First-principles data

We ran PET-OMAD-S (machine-learned potential) on CaWO₄ (calcium tungstate) (#88) and found that its arithmetic mean of the Voigt and Reuss shear moduli is 27.65 GPa, its E_VRH is 74.54 GPa, its elastic stiffness c11 is 142.2 GPa, its elastic stiffness c12 is 70.06 GPa, its elastic stiffness c13 is 47.19 GPa and its elastic stiffness c33 is 127.8 GPa. In the lab, it shows a shear modulus of 37.18 GPa (tetragonal, 295 K, Hill average of measured adiabatic single-crystal elastic constants), a Young's modulus of 96 GPa, a C11 of 143 GPa (single crystal, 293 K), a C12 of 55.4 GPa (single crystal, 293 K), a C13 of 50.4 GPa (single crystal, 293 K) and a C33 of 130.18 GPa (single crystal).
We ran PBEsol on Ag2CaPbBr6 (R3) and found that its arithmetic mean of the Voigt and Reuss shear moduli is 6.31 GPa, its E_VRH is 17.80 GPa, its elastic stiffness c11 is 40.31 GPa, its elastic stiffness c12 is 28.31 GPa and its elastic stiffness c13 is 30.07 GPa.
When Mg4ZnCu3 (P4/mmm) is calculated with PET-MAD-S 1.6 (machine-learned potential), the arithmetic mean of the Voigt and Reuss shear moduli is 31.87 GPa, the E_VRH is 82.83 GPa, the elastic stiffness c11 is 136.1 GPa, the elastic stiffness c12 is 7.93 GPa, the elastic stiffness c13 is 62.29 GPa and the elastic stiffness c33 is 82.61 GPa.
We ran BEEF-vdW on Ba₂AuAs (#166) and found that its arithmetic mean of the Voigt and Reuss shear moduli is 12.67 GPa, its E_VRH is 31.89 GPa, its ΔE (vs. Fm3̄m phase) is 7.96 meV/atom, its Poisson's ratio νH in the Hill approximation is 0.258 and its longitudinal sound velocity vl (polycrystalline) is 2.614 km s⁻¹.